Calculated properties

Calculations on the initial uptake of bis(cyclopentadienyl)cobalt after the inhibitor aniline (100 Pa; a full layer wherever it stays) on clean Co(0001) compared with amorphous SiO2 with an OH density of 4.1 nm⁻² (p_precursor = 10 Pa) with transition-state theory on r²SCAN+rVV10 (no better than guessing on published processes) (remark: this method missed its lab check on sticking probabilities; first steps on ideal surfaces, not a film's selectivity; one patch of a glass that a learned potential made; the slab has a lower form; this approach missed its lab check on selectivity; uptake on Co(0001) may be too high) yield a log10(R_Co(0001)/R_SiO2) for uptake at 150 °C of -2.6, a log10(R_Co(0001)/R_SiO2) for uptake at 250 °C of -2.5 and a log10(R_Co(0001)/R_SiO2) for uptake at 350 °C of -2.2.